Simulation summary

alpha-quartz SiO₂ (P3₂21, No. 154), gold dopant on a silicon site, total magnetic moment 0 μB for q = -1 and 1 μB for q = -2 | HISS | mass-weighted displacement ΔQ between the charge states (-1/-2): 17.23 amu^½ Å | largest displacement of an atom between the charge states (-1/-2): 1.38 Å
Cu₂O(100) with 5.6 bridging OH per 100 Å² (model for the native oxide on copper), reaction O-[C3H9Si]* + MoCl5 → O-MoCl4* + [C3H9Si]Cl at a full inhibitor layer of (dimethylamino)trimethylsilane (bound by SiMe3(NMe2) + H* → SiC3H9* + C2H7N; 2.8 per nm²), less one molecule per cell,, surface cell area 1.43 nm², p = 10 Pa | transition-state theory on optB88-vdW//r2SCAN+rVV10 (remark: not checked against measurements; an unconfirmed saddle; other bonds change too; with estimated vibrations) | log10 of the net rate per site in s⁻¹, ignoring competing reactions (250 °C): -7.2 | log10 of the net rate per site in s⁻¹, ignoring competing reactions (400 °C): -2.8 | log10 of the net rate per site in s⁻¹, ignoring competing reactions (550 °C): -1.4
reaction [VO(O₂)(H₂O)₄]⁺ ⇌ [VO(O₂)(OH)(H₂O)₂] + H₂O + H⁺ in aqueous solution, ligand, in any protonation state: peroxide | ωB97M-V/SMD//B3LYP-D4 with 12 explicit outer waters (remark: this method missed its lab check; the method's mean absolute error on like measurements is 1.6 log units) | pKa at 25 °C: 3.3 | standard Gibbs energy of reaction at 25 °C: 19.0 kJ/mol
gas-phase reaction W(OiPr)6 → WH(OiPr)5 + Me2CO | r2SCAN-D4//PBE0-D3(BJ) (remark: not checked against measurements) | reaction enthalpy at 298 K: 163.0 kJ/mol
amorphous Ga-Zn oxide (Ga:Zn = 1:1), Zn atom (neighbours O at 1.90, 1.98 and 1.99 Å; nearest metal Zn at 2.91 Å; 1.93 Å from the defect) with the most spin in its sphere at an O vacancy (charge +1; the missing O was bonded to 1 Ga and 2 Zn; nearest metals Ga at 1.6 Å, Zn at 1.9 Å, Zn at 1.9 Å, Zn at 3.4 Å and Zn at 3.5 Å) | HSE06 on r2SCAN geometries (remark: a learned potential made the glass; this form is never the stable one in HSE06) | net s spin on the atom (in its PAW sphere): 0.056 electrons | net p spin on the atom (in its PAW sphere): 0.053 electrons | net d spin on the atom (in its PAW sphere): 0.005 electrons
H-Ge(100) surface (2×1, 1 H on each dimer atom), etch step (*Ge)2(*GeH)GeH + MeOH(g) → (*Ge)2(*GeH)Ge(OCH3) + H2(g) (MeOH replacing H), 1.28 nm² supercell | transition-state theory on HSE06-D3(BJ)//r2SCAN+rVV10 with a ωB97M-V cluster correction (remark: r2SCAN+rVV10 missed its lab check on barriers) | log10 of the rate of crossing the barrier in s⁻¹ (from the gas at 1 Torr, per free site, 25 °C): -23.9 | log10 of the rate of crossing the barrier in s⁻¹ (from the gas at 1 Torr, per free site, 250 °C): -12.8 | log10 of the rate of crossing the barrier in s⁻¹ (from the gas at 1 Torr, per free site, 600 °C): -6.7 | log10 of the rate constant of crossing the barrier in s⁻¹ (from the adsorbed state, 25 °C): -18.6 | log10 of the rate constant of crossing the barrier in s⁻¹ (from the adsorbed state, 250 °C): -5.8 | log10 of the rate constant of crossing the barrier in s⁻¹ (from the adsorbed state, 600 °C): 1.0
β-SiC, interstitial molybdenum | r2SCAN with HSE06 band edges (remark: a lower state may be missing) | zero phonon line (electron capture at charge +2): 1.20 eV | relaxation energy (electron capture at charge +2): 0.68 eV | mean phonon energy (electron capture at charge +2): 56 meV | lower bound on the Huang Rhys factor (electron capture at charge +2): 12.2 | classical barrier to nonradiative capture (electron capture at charge +2): 0.10 eV | emission width at 300 K (electron capture at charge +2): 0.52 eV
TiAlN₂ (I4₁/amd, No. 141), vacancy-mediated migration of gold, ordered alloy, substitutional on the N site, paired with a N vacancy | r2SCAN meta-GGA | Bader charge of Au (at the transition state): -1.21 e | magnetic moment of Au (at the transition state): 0.0 μB | relaxation volume (at the transition state): 22.1 Å³ | shortest Au-Al distance (at the transition state): 2.31 Å | shortest Au-Ti distance (at the transition state): 2.40 Å | shortest Au-N distance (at the transition state): 2.68 Å
surface dissociation step CH₃CH(CH₃)NCHCHNC(CH₂)CH₃* + * → CH₃CH(CH₃)NCHCHNC(CH)CH₃* + H* on Al/Ni-terminated NiAl(110) | rev-vdW-DF2 (remark: this method missed its lab check) | activation barrier from the adsorbed reactant: 0.55 eV | energy of the transition state relative to the gas-phase reactant: -1.98 eV
InGaZnO4 (P2/m), vacancy of O next to a vacancy of Zn, with its cations ordered, on the O site with 2 Ga + 2 Zn neighbours at a mean 1.99 Å, net spin 1 μB at charge +1 and 0 μB at charge 0 | HSE06 hybrid DFT (remark: one charge is never the lowest (negative U); the carrier changes its orbital on the way; from an extrapolated curve; such barriers missed their lab check, and real ones can be far lower) | classical capture barrier from the configuration-coordinate curves (hole capture at charge 0): 0.02 eV
2H-WSe₂, oxygen dopant on a selenium site complexed with a selenium-site vacancy, 2H polytype, at the measured lattice, charge 0, atom: Se with 3 W at 2.52 to 2.56 Å and 1 O at 3.21 Å, 3.2 Å from the defect | PBEsol ΔSCF on r2SCAN geometries (remark: such values missed their lab check, which had only other elements) | core-level Se 3d binding-energy shift (relative to the perfect crystal): 0.04 eV
amorphous HfO₂ capacitor with TiN(001) electrodes and 5.2 excess O atoms per nm², N atom (bonded to 5 Ti at 2.05 to 2.17 Å; 3.5 Å from the defect's centre; in the electrode's outer plane) at Al on Hf's site (3.1 Å into the amorphous HfO2 from the electrode's outer plane) in a stack | r2SCAN meta-GGA (remark: one small model of the interface; the stack has a lower, rebuilt form; includes a wider rearrangement of the stack) | Bader charge of N (ground state): -1.67 e
the gas-phase dissociative electron attachment e⁻ + RuOCl4 → RuCl4 + O⁻ | r2SCAN-D4//ωB97X-D3(BJ) (remark: not checked against measurements; a ground state's spin is unsure) | thermochemical threshold energy at 0 K: 2.15 eV
regular Al–O bond near the amorphous Al₂O₃/bixbyite In₂O₃(001) heterojunction, 2.0 Å into the amorphous Al2O3 from interface 2, total charge 0, reaction: Al-O + H2 → Al-H + H-O | RPBE (remark: one path at one site in one model; may include a change elsewhere in the stack; an end point may not be fully relaxed; the path dips below its start; not checked against measurements) | energy of the initial state relative to the neutral site alone and H2 in the gas: 2.76 eV
Pca2₁ HfO₂, (111) thin film, +2% biaxial misfit strain, collective polarization reversal with the roles of the polar and spacer layers interchanged | DFT (PBEsol) (remark: the same calculation in r2SCAN+rVV10 missed its lab check; real films switch at far lower fields) | intrinsic coercive field from the path's steepest slope (forward): 14.1 MV/cm | intrinsic coercive field from the path's steepest slope (backward): 14.2 MV/cm
gas-phase reaction GaCl3(py) → GaCl3 + pyridine, py: pyridine | r2SCAN-D4//PBE0-D3(BJ) (remark: this method missed its lab check) | bond dissociation enthalpy at 298 K: 144.9 kJ/mol